DFT results

Formula & Symmetry & Case & Method & Result \\
\hline
hexagonal EuCoOSe & No. 186 & - & r2SCAN & electrons per atom (filled shells, Eu 5d) 1.2; band centre from the Fermi level (filled shells, Eu 5d) -4.27 eV; electrons per atom (filled shells, Eu 4f) 6.7; band centre from the Fermi level (filled shells, Eu 4f) -0.34 eV; electrons per atom (filled shells, Co 3d) 7.5; band centre from the Fermi level (filled shells, Co 3d) -2.89 eV \\
TiW2 & I4/mmm & - & r2SCAN & permittivity at 633 nm (ε1) 1.4; permittivity at 633 nm (ε2) 26 \\
orthorhombic Sr2RhPt & No. 38 & - & r2SCAN & nearest neighbours (Rh–Pt) 2.50 Å; nearest neighbours (Sr–Rh) 3.00 Å; nearest neighbours (Sr–Pt) 3.06 Å \\
trigonal Cs3KCu2F9 & No. 164 & - & r²SCAN shifted to the HSE06 gap & calculated onset above band gap 0.03 eV; onset of direct absorption at 10 per μm 0.92 eV; direct absorption at 589 nm 0.061 per μm; efficiency of an ideal solar cell 0.5 μm thick by direct absorption 17.2 % \\
Cd3SnCl8 & R-3m & - & r2SCAN & r2SCAN gap without the coupling 2.72 eV \\
orthorhombic Np3Rh4P4 & No. 71 & - & r2SCAN & resistivity times mean free path along worst axis 63.5 ×10⁻¹⁶ Ω m²; spin polarisation of current -21 % \\
tetragonal VCuAu2 & No. 123 & - & r2SCAN & states at Fermi level with spin-orbit coupling 0.37 per eV per atom \\
monoclinic SnSbP & No. 8 & 119Sn Mössbauer effect & r²SCAN+rVV10 & mean isomer shift against CaSnO3 or SnO2 2.64 mm/s \\
tetragonal Zr2SiAs3 & No. 115 & - & r2SCAN & unscreened plasma energy of free electrons 3.82 eV; least unscreened plasma energy over polarisations 1.77 eV; lowest plasmon 18.77 eV; sunlight absorbed by an opaque piece 48 %; daylight through a 10 nm film 23 %; width of hyperbolic range 0.00 eV \\
Fe2Pt3Zn & P4/mmm & - & r2SCAN & interband ε2 (3 eV) 16; interband ε2 (5 eV) 6.6 \\
orthorhombic NiPdB & No. 43 & - & r2SCAN & states at the Fermi level per eV per atom of its element (Ni 3d) 0.42; states at the Fermi level per eV per atom of its element (Pd 4d) 0.28; states at the Fermi level per eV per atom of its element (B 2p) 0.27 \\
triclinic CoOs(NH3)6(SCN)6 & No. 2 & - & r²SCAN+rVV10 & bulk modulus 22 GPa \\
triclinic C5H5ON3 & No. 2 & - & r²SCAN+rVV10 & electrons per atom (filled shells, C 2p) 2.4; band centre from the valence band top (filled shells, C 2p) -5.47 eV; electrons per atom (filled shells, H 1s) 0.6; band centre from the valence band top (filled shells, H 1s) -6.57 eV; electrons per atom (filled shells, O 2p) 4.7; band centre from the valence band top (filled shells, O 2p) -2.93 eV \\
rhombohedral K4Y3PuSe8 & No. 166 & - & r²SCAN+rVV10 & sizes of spin moments (with spin-orbit coupling, Pu) 4.64 μB; net spin moment (with spin-orbit coupling) 4.85 μB per formula unit \\
tetragonal MnBe12 & No. 139 & - & r2SCAN & states at the Fermi level 0.18 per eV per atom \\
monoclinic BaCuFeF7 & No. 5 & - & r²SCAN+U & energy above hull 0.0 meV/atom; density 4.93 g/cm³ \\